formula	space group	functional	result
Ga2Te3	Imm2	r2SCAN+rVV10	nearest neighbours (Ga–Te) 2.56 Å
KTaO$_{3}$	Pm$\bar{3}$m	DFT (r2SCAN)	nearest neighbours (Ta–O) 2.00 Å; nearest neighbours (K–O) 2.82 Å
Ba2NdCu3O6	P4/mmm, no. 123	DFT (r2SCAN)	nearest neighbours (Cu–O) 1.80 Å; nearest neighbours (Nd–O) 2.48 Å; nearest neighbours (Ba–O) 2.79 Å
vesignieite (BaCu$_{3}$V$_{2}$O$_{8}$(OH)$_{2}$)	C2/m	DFT (r2SCAN)	nearest neighbours (O–H) 1.01 Å; nearest neighbours (V–O) 1.68 Å; nearest neighbours (Cu–O) 1.88 Å; nearest neighbours (Ba–O) 2.71 Å
ZnSnAsP	R3m	DFT (r2SCAN)	nearest neighbours (Zn–P) 2.38 Å; nearest neighbours (Sn–P) 2.47 Å; nearest neighbours (Zn–As) 2.62 Å
NaLiSe	Pnma	DFT (r2SCAN)	nearest neighbours (Li–Se) 2.59 Å; nearest neighbours (Na–Se) 2.92 Å
SmOBr	P4/nmm	r2SCAN+rVV10	nearest neighbours (Sm–O) 2.29 Å; nearest neighbours (Sm–Br) 3.20 Å
Sc$_{8}$Te$_{3}$	C2/m	DFT (r2SCAN)	nearest neighbours (Sc–Te) 2.91 Å; nearest neighbours (Sc–Sc) 3.00 Å